Simulation summary

[rMS-RPBEl] monoclinic ZrPS [#12]: density of states within about 0.4 eV of the Fermi level = 0.173 states/eV per atom
[GAM] (11-20)-oriented rhombohedral Ni3Co4Fe surface [#160], 6.1 Å thin film: density of states within about 0.2 eV of the Fermi level = 1.273 states/eV per atom, spin polarisation near the Fermi level = -76.88 %, largest spin moment on one atom = 3.041 μB